Computed values

A dilute Fe solute in hexagonal Mn3Sn (P63/mmc) was studied in r²SCAN (remark: it replaces Mn; with a chemical potential of 0.0 eV for the replaced atom), where its enthalpy of dissolution of the solute from its elemental form equals 0.21 eV.